First-principles data

## Ru(CH3C(CH)C(CH2)CH3)(CO)3 adsorbed on Ru(10-15)
rev-vdW-DF2 results
remark: this method missed its lab check
formation energy relative to Ru(s), CH4(g), H2O(g) and H2(g): 6.29 eV